First-principles data

- one added water molecule (whole or as two hydroxyls) in amorphous In-Ga-Zn oxide (In:Ga:Zn = 2:1:3): r²SCAN (remark: a learned potential made the glass; not checked against measurements, and a related check on crystals missed) standard deviation over sites beside voids of the energy as two hydroxyls less that as the whole molecule 0.49 eV